First-principles data

PET-OMAD-S (machine-learned potential) run on Ag₄InBi (space group F-43m, #216), neutral bismuth-on-silver antisite defect, 24 atoms per supercell, pure elements as reference finished: formation energy = 0.50 eV
DFT-PBEsol run on Al₂AsSb (space group P3m1, #156), neutral antimony vacancy (site 1 of 2), 32 atoms per supercell, pure elements as reference finished: formation energy = 3.12 eV
MACE-MPA-0 (machine-learned potential) run on Ba₃InS₄Cl (space group I4/mcm, #140), neutral indium vacancy, 36 atoms per supercell, pure elements as reference finished: formation energy = 3.38 eV
MACE-MPA-0 (machine-learned potential) run on BaRhBiO₆ (space group P312, #149), neutral oxygen vacancy, 27 atoms per supercell, pure elements as reference finished: formation energy = 1.24 eV
DFT-HSE06 run on BeZnSeTe (space group Pmm2, #25), neutral beryllium-on-tellurium antisite defect, 32 atoms per supercell, pure elements as reference finished: formation energy = 4.59 eV
DFT-r2SCAN run on Cd₅S₃Te₂ (space group Cm, #8), neutral sulfur vacancy (site 2 of 3), 30 atoms per supercell, pure elements as reference finished: formation energy = 3.03 eV
MACE-MPA-0 (machine-learned potential) run on TiNbPdZn (space group P4mm, #99), neutral titanium-on-palladium antisite defect, 32 atoms per supercell, pure elements as reference finished: formation energy = 1.50 eV
BEEF-vdW run on Ta₃MoSi₂ (space group Fmm2, #42), neutral interstitial hydrogen, 36 atoms per supercell, pure elements as reference (remark: doubtful: it includes the strain energy of another functional's geometry) finished: formation energy = 0.06 eV
DFT-HSE06 run on PdAu₄In (space group C2/m, #12), neutral gold vacancy (next to 7 Au, 3 In and 2 Pd), 36 atoms per supercell, pure elements as reference (remark: doubtful: it includes the strain energy of another functional's geometry) finished: formation energy = 0.56 eV
DFT-PBEsol run on TiPd₅Sb (space group P4/mmm, #123), neutral titanium vacancy, 28 atoms per supercell, pure elements as reference finished: formation energy = 2.65 eV
DFT-PBEsol run on Mo₃Zn (space group Pm-3n, #223), neutral molybdenum vacancy, Mo-rich case, periodic cell with 32 atoms finished: formation energy = 3.04 eV
DFT-r2SCAN run on Ta2V3Ni (space group R-3m), neutral Ta-on-Ni antisite, 24-atom cell, from the pure elements finished: formation energy = 0.58 eV
DFT-r2SCAN run on ZrTi₃C₂ (space group P-3m1, #164), neutral titanium vacancy, 36 atoms per supercell, pure elements as reference finished: formation energy = 4.39 eV
DFT-PBEsol run on LaZn₅Ga₇ (space group C2, #5), neutral gallium vacancy (next to 5 Ga, 2 La and 5 Zn), 26 atoms per supercell, pure elements as reference (remark: doubtful) finished: formation energy = 0.07 eV
DFT-PBEsol run on Mg4Au5Al (space group P4/mmm), neutral B interstitial, 40-atom cell, from the pure elements (remark: doubtful) finished: formation energy = 2.30 eV
DFT-PBEsol run on La₂AsTe (space group P4/mmm, #123), neutral arsenic-on-tellurium antisite defect, 32 atoms per supercell, pure elements as reference finished: formation energy = -0.27 eV
TM run on YGeBi (space group Cmcm), neutral Y-on-Bi antisite, 30-atom cell, from the pure elements (remark: doubtful: it includes the strain energy of another functional's geometry) finished: formation energy = 0.05 eV
DFT-PBEsol run on Zn2SeTe (space group P3m1), neutral Te-on-Se antisite, 36-atom cell, from the pure elements finished: formation energy = 0.47 eV
DFT-PBEsol run on lead(II) squarate (space group I4₁/amd, #141), neutral carbon vacancy (3-fold site), 36 atoms per supercell, pure elements as reference finished: formation energy = 1.70 eV
DFT-PBEsol run on Mg5Ga4Al4 (space group P-1), neutral Ga vacancy, 26-atom cell, from the pure elements finished: formation energy = 0.95 eV
mBEEF run on In₄Al₃Sb₇ (space group Cm, #8), neutral antimony vacancy (site 3 of 7), 42 atoms per supercell, pure elements as reference (remark: doubtful: it includes the strain energy of another functional's geometry) finished: formation energy = 3.69 eV
rMS-RPBEl run on Ti₂Pt₂Pd (space group P4/mbm, #127), neutral titanium vacancy, 30 atoms per supercell, pure elements as reference (remark: doubtful: it includes the strain energy of another functional's geometry) finished: formation energy = 3.17 eV
vdW-DF-cx run on Ti₃Cu₄Si₂ (space group P-62m, #189), neutral titanium vacancy, 27 atoms per supercell, pure elements as reference (remark: doubtful: it includes the strain energy of another functional's geometry) finished: formation energy = 3.42 eV
DFT-r2SCAN run on Rh₃Zn (space group I4/mmm, #139), neutral zinc-on-rhodium antisite defect (site 1 of 2), Zn-rich case, periodic cell with 32 atoms finished: formation energy = -0.20 eV